{"formula": "Al2O3", "sg": "R-3c", "case": "corundum-type structure, in tension along [10-1-1], other stresses relaxed", "xc": "GGA-PBEsol", "remark": "not checked against measurements", "engineering tensile strain at the peak stress [%]": 10}
{"formula": "gas-phase dissociation GeMe3(Me-amd)⁺ → GeMe3 + Me-amd⁺ (rearranged)", "case": "Me-amd: N,N'-dimethylacetamidinato", "xc": "ωB97M-V//ωB97X-D3(BJ)", "remark": "not checked against measurements", "dissociation energy at 0 K [eV]": 4.38}
{"formula": "SiCl₄/GaP(110), clean surface", "case": "coverage 0.80 per nm², reacted: split into SiCl3 (on P) and Cl (on Ga), 1 Si-Cl bond opened", "xc": "RPBE-D3//r²SCAN+rVV10", "remark": "the same calculation in r2SCAN+rVV10 missed its lab check; other products may be lower", "reactive adsorption energy from the gas (negative if exothermic) [eV]": -1.29}
{"formula": "amorphous In-Ga-Zn oxide (In:Ga:Zn = 1:3:2)", "case": "O atom (bonded to 2 Ga and 2 Zn; 2.93 Å from the defect) at an O vacancy holding one H (charge +1; as H on metal; the missing O was bonded to 1 In, 1 Ga and 2 Zn; nearest metals Ga at 1.7 Å, Zn at 2.1 Å, Zn at 2.3 Å, In at 2.8 Å and Ga at 3.5 Å)", "xc": "r²SCAN", "remark": "such values missed their lab check; a learned potential made the glass", "quadrupole coupling C_Q of ¹⁷O [MHz]": 2.82, "field-gradient asymmetry η": 0.72}
{"formula": "H/a-InGaZnO₄ (12.0 atoms nm⁻² adsorbed on the clean surface)", "case": "removal of one surface atom as H2O(g), cell area 1.16 nm²", "xc": "r²SCAN+rVV10", "remark": "not checked against measurements; a rebuilt layer, which a real surface needn't reach; an upper bound; one patch of a glass that a learned potential made", "removal energy (at the easiest site found, with any ligands taken from the surface) [eV]": 1.37}
{"formula": "gaseous PEt⁻", "case": "doublet, anion of: ethylphosphorus", "xc": "ωB97X-D3(BJ)", "Hirshfeld charge on the P atom [e]": -0.66, "Hirshfeld charge on the ethyl ligand [e]": -0.34, "Hirshfeld spin population on the P atom": 0.90, "Hirshfeld spin population on the ethyl ligand": 0.10}
{"formula": "clean Si(001)-(2×1)", "case": "reaction SiH4(g) → SiH3* + H* (dissociative adsorption) at neighbouring atoms of two dimers in one row (bare Si and bare Si), surface supercell of 2.36 nm²", "xc": "transition-state theory on r²SCAN+rVV10", "remark": "this method missed its lab check on barriers; a state with two lone dangling bonds may have a lower, spin-polarized form", "log10 of the rate constant of crossing the barrier in s⁻¹ (from the adsorbed state, 800 °C)": 10.7, "log10 of the rate constant of crossing the barrier in s⁻¹ (from the adsorbed state, 1000 °C)": 10.9}
{"formula": "CH₂C(O)CHC(CH₂)O* → CH₂C(O)CHC(CH)O* + H* on Ru(0001)", "xc": "r²SCAN+rVV10//rev-vdW-DF2", "remark": "not checked against measurements", "reaction energy (each species adsorbed separately) [eV]": 0.42}
{"formula": "the aqueous reaction Si(OH)3(CH2CH3) + HF → CH3(CH3) + SiF(OH)3", "case": "undissociated molecules at 1 mol/L in pure water, no explicit solvent", "xc": "ωB97M-V/SMD//B3LYP-D4", "remark": "checked against only a few measurements; the continuum hydrates HF too weakly", "Gibbs energy of reaction at 25 °C [kJ/mol]": -141.0, "electronic energy of reaction [kJ/mol]": -136.1}
{"formula": "the gas-phase dissociative ionization e⁻ + CoI → Co⁺ + I + 2 e⁻", "xc": "ωB97M-V//ωB97X-D3(BJ)", "remark": "not checked against measurements; includes a large, rough spin-orbit shift", "thermochemical threshold energy at 0 K [eV]": 10.18}
{"formula": "S substituting for Ru at the Σ5 (210)[001] symmetric tilt grain boundary in RuAl with the CsCl structure", "case": "substitutional at a Ru site 1.5 Å from the GB plane, one solute per 1.19 nm²", "xc": "r²SCAN", "remark": "not checked against measurements", "segregation energy from a substitutional site in bulk RuAl (negative if bound) [eV]": -0.43}
{"formula": "zinc-blende Si₀.₅Ge₀.₅", "sg": "F4̄3m", "case": "point defect Siᵢ, an ordered alloy, charge +2, Td symmetry, local vibrational mode: the highest of 2 found about its light atoms, mostly of atoms other than the defect's Si, 3-fold degenerate", "xc": "PBEsol at r²SCAN's lattice", "remark": "further local modes may be missing", "harmonic wavenumber (64-site cell, one k-point) [cm-1]": 418}
{"formula": "HCl adsorbed on bare Ir(111)", "case": "coverage 0.98 per nm², intact", "xc": "r²SCAN+rVV10", "remark": "at best metastable, as a reacted form is lower in r2SCAN+rVV10", "shortest bond from adsorbate Cl to surface Ir [Å]": 2.63, "largest change in Cl-H bond length on adsorption [Å]": 0.014}
{"formula": "polar Pca2₁ ZrO₂ containing Zn on 3.12% of cation sites together with compensating O-site vacancies on 1.56% of O sites", "case": "(111) thin film under -2% epitaxial strain, equal biaxial, one Zr₃₁ZnO₆₃ SQS supercell, single-domain, Cartesian 1 along the longest lattice vector of the polar cell, 3 along +P with fluorite as the zero of polarization", "xc": "r²SCAN+rVV10", "remark": "not checked against measurements", "piezoelectric constant d33,f of a clamped film (along its normal) [pm/V]": -4.08}
{"formula": "ruthenocene on clean Ni(111)", "case": "adsorbed as the whole molecule, 1.20 per square nanometre", "xc": "r²SCAN+rVV10", "remark": "at best metastable, as a reacted form is lower in r2SCAN+rVV10", "net Bader charge on the adsorbate [e]": 0.03, "work function change on adsorption [eV]": -1.34, "magnitude of the adsorbate's Hirshfeld spin moment [μB]": 0.04}
{"formula": "process e⁻ + RhCl(NH₂) → RhCl + NH₂⁻ (dissociative attachment, gas phase)", "xc": "PBE0-D3(BJ)//ωB97X-D3(BJ)", "remark": "not checked against measurements; a ground state's spin is unsure", "thermochemical threshold energy at 0 K [eV]": 1.89}